Calculated properties

PBEsol+DMFT run on SrCaCoMoO6 (I-4) finished: largest lasting moment of a d shell in the paramagnet = 2.788 μB, largest instantaneous moment of a d shell = 2.837 μB